Simulation summary

DFT-PBEsol run on HfRu2Ge (space group Fm-3m) finished: density of states within about 0.2 eV of the Fermi level = 0.098 states/eV per atom
DFT-PBEsol run on TaAuAl (space group P-62m) finished: density of states within about 0.2 eV of the Fermi level = 0.664 states/eV per atom, shear modulus (Hill average) = 49.67 GPa, Young's modulus (Hill average) = 136.5 GPa, elastic constant C11 = 235.4 GPa, elastic constant C12 = 174.8 GPa, elastic constant C13 = 141.8 GPa
AM05 run on NiPtCuAl (space group Pmmm), on the lattice of AgPtCuAl finished: density of states within about 0.2 eV of the Fermi level = 0.294 states/eV per atom, mean Fermi velocity = 4.161 10⁵ m/s, largest spin moment on one atom = 0.000 μB
r²SCAN+D3(BJ)-ATM+SOC run on orthorhombic Ta3Nb (space group Cmcm) finished: density of states within about 0.2 eV of the Fermi level = 1.262 states/eV per atom
optB88-vdW run on monoclinic La2Y2PSbBi2 (space group P2/m), -1.2% biaxial strain parallel to (100) finished: density of states within about 0.2 eV of the Fermi level = 0.155 states/eV per atom
DFT-PBEsol run on hexagonal HfSi (space group P63/mmc) finished: density of states within about 0.2 eV of the Fermi level = 0.161 states/eV per atom, energy relative to the Pnma structure = 766.0 meV/atom
DFT-HSE06 run on tetragonal HfTiMnRh (space group P4mm) finished: density of states within about 0.2 eV of the Fermi level = 0.187 states/eV per atom, mean Fermi velocity = 4.464 10⁵ m/s, shear modulus (Hill average) = 103.5 GPa, Young's modulus (Hill average) = 263.7 GPa, elastic constant C11 = 360.6 GPa, elastic constant C12 = 111.2 GPa
OFR2 run on hexagonal LiAuSn (space group P63/mmc) finished: density of states within about 0.2 eV of the Fermi level = 0.241 states/eV per atom